Calculated properties

Within r2SCAN+SOC, a neutral Ca vacancy in Ca2Pt3AgGe4 [P-4m2] (30-atom cell, from the pure elements) is found to have a formation energy of 3.60 eV.
Within vdW-DF-C09, a neutral V_{Pd} center in Pd₂ZnIn [#225] (32-site supercell, all Δμ = 0 relative to the elemental phases) (remark: doubtful: it includes the strain energy of another functional's geometry) is found to have a formation energy of 1.23 eV.
Within PET-OMat-S (machine-learned potential), a neutral V_{Sc} center in Mg₃Sc₃Rh₂ [#189] (24-site supercell, all Δμ = 0 relative to the elemental phases) is found to have a formation energy of 2.66 eV.
A neutral Ir_{Cu} center in Ir₇Cu [#225] (32-site supercell, μ_Ir at the Ir-rich limit) was studied in MACE-MPA-0 (machine-learned potential), where its formation energy equals -0.17 eV.
Within HSE06, a neutral Ca vacancy (site 1 of 2) in Ca2PtSi [R3m] (28-atom cell, from the pure elements) (remark: doubtful: it includes the strain energy of another functional's geometry) is found to have a formation energy of 2.46 eV.
A neutral Pd_{Zr} center (12-fold site) in Zr₆PdTe₂ [#157] (27-site supercell, all Δμ = 0 relative to the elemental phases) was studied in OFR2 (remark: doubtful: it includes the strain energy of another functional's geometry), where its formation energy equals 0.46 eV.
A neutral Y vacancy in CaY2Ag6 [P6/mmm] (27-atom cell, from the pure elements) was studied in PBEsol, where its formation energy equals 2.58 eV.
Within r2SCAN+SOC, a neutral V_{Ru} center in MgRuAs [#62] (24-site supercell, all Δμ = 0 relative to the elemental phases) (remark: doubtful: it includes the strain energy of another functional's geometry) is found to have a formation energy of 0.71 eV.